First-principles data

1. AgAu2AsS4 [I-42m]: DFT (PBEsol) lowest optical-branch frequency at the BZ center (negative for an imaginary mode) -34.31 1/cm
2. Zr₅Nb₃Pd₂ [Amm2]: hybrid DFT (HSE06) (remark: doubtful: it relaxed to a cell whose proportions differ from the given one's by over 8%) calculated bandgap energy 0.00 eV
3. BSe [P6₃/mmc]: DFT (LDA) (remark: doubtful: it includes the strain energy of another functional's geometry) formation energy per atom 0.99 eV atom⁻¹
4. PrYO₂ [R-3m]: PBEsol+U+SOC electronic density of states near the Fermi level (within about 0.2 eV) 0.187 states/eV per atom, highest spin moment of any atom 1.851 μB, magnitude of the largest atomic orbital magnetic moment 1.313 μB
5. Al₂B₃N₅ [R3m], at 10 GPa: hybrid DFT (HSE06) calculated Eg^dir 5.121 eV
6. AgMgZnGaS₄ [I-4]: r2SCAN+D4 one-third of the trace of the high-frequency dielectric tensor 5.272, static refractive index n(0) averaged over directions 2.296, birefringence (ne − no) -0.033
7. Cd₂Si₂BiAs₃ [C2]: hybrid DFT (HSE06) conduction-band effective mass 0.05 m_e
8. MoRh₂Zn [P4/mmm]: DFT (r2SCAN) electronic density of states near the Fermi level (within about 0.2 eV) 0.549 states/eV per atom, mean magnitude of the group velocity on the Fermi surface 5.926 10⁵ m/s, intraband plasma frequency ωp (isotropic average) 6.525 eV, bare in-plane plasma frequency ωp,ab 6.626 eV, Drude plasma energy ħω_p along the c axis 6.316 eV, mean ρ0 × λ over crystal directions 7.615 10⁻¹⁶ Ω m²
9. W₅TiN₆ [P-6m2]: rev-vdW-DF2 electronic density of states near the Fermi level (within about 0.4 eV) 0.438 states/eV per atom
10. B3PAsSb [P3m1], -1.5% biaxial strain in the (0001) plane: DFT (r2SCAN) lowest optical-branch frequency at the BZ center (negative for an imaginary mode) 107.8 1/cm, average lattice thermal conductivity at room temperature 221.0 W m-1 K-1, κL (⊥ c, 300 K) 274.2 W m-1 K-1, lattice thermal conductivity parallel to c (300 K) 114.8 W m-1 K-1, isotropic average of the lattice thermal conductivity tensor at room temperature in the absence of isotopic disorder 262.5 W m-1 K-1
11. Mg₆AgZn [I4/mmm]: BLYP electronic density of states near the Fermi level (within about 0.2 eV) 0.386 states/eV per atom
12. Fr2CaCl4 [I4/mmm]: HSE06+BSE exciton binding energy (lowest direct state) 0.881 eV, energy of the first bright exciton 5.284 eV, BSE refractive index at 589 nm 1.781